Within PBEsol+DMFT, VB₃ (C2/m) is found to have a largest persistent d-electron local moment in the paramagnet of 0.000 Bohr magnetons, a largest instantaneous d-shell magnetic moment of 1.740 Bohr magnetons and a quasiparticle mass enhancement 1/Z of 1.124.
Within DFT-PBEsol, Au₂PbSb₂ (C2/m) is found to have a volume per atom of 24 A^3/atom.
ordered In₂Se₀.₅S₂.₅ (Cm) was studied in HSE06+D3(BJ), where its formation energy from the elements equals -0.8 eV/atom.
LiLa₂AuO₂Te₂ (P-4m2) was studied in r2SCAN+D3(BJ), where its calculated direct gap Eg,dir equals 1.718 eV.
Within HISS, silver hexafluoroantimonate(V) (R-3) (at p = 12 GPa) is found to have a frequency of the lowest Γ-point optical mode (negative values denote imaginary frequencies) of 78.28 cm-1.
Within r2SCAN+D3(BJ), Sr₂OPo (P4/nmm) is found to have an average electronic part of the relative permittivity of 5.281, a polarization-averaged long-wavelength refractive index of 2.298 and a signed birefringence (nε − nω) of -0.117.
Pb2CdSn2S5 (R-3m) (+1.5% biaxial strain in the (0001) plane, other dimensions held) was studied in PET-MAD-S 1.6 (machine-learned potential), where its frequency of the lowest Γ-point optical mode (negative values denote imaginary frequencies) equals -35.30 cm-1.
K2CaTa2O7 (I4/mmm) was studied in DFT-PBEsol, where its effective mass of electrons equals 0.43 m₀.